Calculated properties

When BiU$_2$SbTe$_2$ (space group P$\bar{4}$m2, tetragonal) (superlattice with 1/1 periodicity) is calculated with TM (remark: doubtful: it includes the strain energy of another functional's geometry), the formation enthalpy is -0.6 eV atom⁻¹. When Ir$_6$NbTa (space group P$\bar{6}$m2, hexagonal) (superlattice with 1/1 periodicity) is calculated with r2SCAN meta-GGA, the mean atomic volume is 15 Å3/atom. When GaAlAu$_4$Mg$_2$ (space group P$\bar{6}$m2, hexagonal) (superlattice with 2/2 periodicity) is calculated with DFT (PBEsol), the mean atomic volume is 18 Å3/atom. We ran HSE06 hybrid DFT on PuIr3B2 (space group P6/mmm) and found that its magnetization M is 0.9 μB/atom. When inverse Heusler CoFe$_2$Ge is calculated with WC, the electronic density of states near the Fermi level (within about 0.4 eV) is 0.638 states/eV per atom, the spin polarization around the Fermi energy is 1.47 % and the maximum local spin moment is 2.609 μB. We ran PET-OMat-S (machine-learned potential) on Bi$_2$Fe$_2$Sr$_2$N (space group C2/m, monoclinic) (remark: not the ground state) and found that its Debye characteristic temperature from elastic data is 188.5 K. When SiGeS$_4$ (space group P2$_1$, monoclinic) is calculated with PET-MAD-S 1.6+D3(BJ) (machine-learned potential), the formation enthalpy is -0.7 eV atom⁻¹. We ran PET-OMat-S (machine-learned potential) on BiSr$_2$Br (space group R$\bar{3}$m, rhombohedral) and found that its C44 is 9.70 GPa, its highest Γ-point phonon frequency of the simulation cell is 123.8 cm-1, its Hill-averaged Poisson ratio is 0.275, its polycrystalline longitudinal elastic wave velocity v$_l$ is 2.584 km/s, its polycrystalline shear wave velocity is 1.440 km/s and its Debye characteristic temperature from elastic data is 140.9 K. We ran MACE-MPA-0+D3(BJ) (machine-learned potential) on CaSrO$_2$ (space group P$\bar{3}$m1, trigonal) (superlattice with 3/3 periodicity) and found that its formation enthalpy is -3.1 eV atom⁻¹. When Ni$_3$Ir$_3$Zr$_2$ (space group Pmmm, orthorhombic) is calculated with DFT (PBEsol), the computed energy gap is 0.0 eV. When Ni$_2$Co$_2$Fe (space group P4/n, tetragonal) (superlattice with 2/2 periodicity) is calculated with MEAM (force field), the mean atomic volume is 11 Å3/atom. When Ti2AgAu (space group Pmm2) (3 + 3 superlattice) is calculated with HSE06 hybrid DFT, the computed energy gap is 0.0 eV. When SnGeS$_4$ (space group P222$_1$, orthorhombic) (superlattice with 2/2 periodicity) is calculated with r2SCAN meta-GGA (remark: doubtful), the m$_h$* (harmonic average over directions) is 0.693 m_e. Measurements on SnO2 (cassiterite, P42/mnm) find a refractive index of 2.045 (single crystal, at 589 nm, mean of principal indices). We ran r2SCANh on alpha-PbO2-type SnO$_2$ (space group Pbcn, orthorhombic) and found that its lowest photon energy hν with α ≥ 10 μm⁻¹ is 4.819 eV, its reflectance at 589 nm is 10.61 %, its refractive index at a wavelength of 589 nm is 1.966, its optical extinction coefficient at a wavelength of 589 nm is 0.000, its refractive index at a wavelength of 193 nm is 2.188 and its optical extinction coefficient at a wavelength of 193 nm is 0.374. When KRbFe$_4$Se$_4$ (space group P4/nmm, tetragonal) (superlattice with 2/2 periodicity) is calculated with DFT (PBEsol), the computed energy gap is 0.0 eV. When an atomically thin sheet of ZnPbSeTe (180°-twisted bilayer, Se-on-Zn stacking) is calculated with r2SCAN+D3(BJ), the interlayer binding energy E$_b$ of the two sheets is 0.256 J m-2.